{"formula": "beta-silicon nitride", "case": "(P_Si + Ti_Si) complex, charge -2, spin 1/2, about C1 symmetry, nucleus: P with 3 N at 1.66 to 1.77 Å, part of the defect, 3.25 Å from the atom with the most spin", "xc": "HSE06", "remark": "the isotropic part lacks core polarization", "weakest principal phosphorus-31 hyperfine coupling [MHz]": 36.1, "intermediate-magnitude principal value of the ³¹P hyperfine tensor [MHz]": 36.9, "strongest principal phosphorus-31 hyperfine coupling [MHz]": 55.3}
{"formula": "3C-gallium phosphide", "case": "Sb_Ga, charge -1, spin 1/2, about C3v symmetry, nucleus: P with 4 Ga at 2.36 to 2.37 Å, 3.85 Å from the atom with the most spin, mean of 3 alike", "xc": "HSE06", "remark": "the isotropic part lacks core polarization", "weakest principal phosphorus-31 hyperfine coupling [MHz]": 50.1, "intermediate-magnitude principal value of the ³¹P hyperfine tensor [MHz]": 50.2, "strongest principal phosphorus-31 hyperfine coupling [MHz]": 56.0}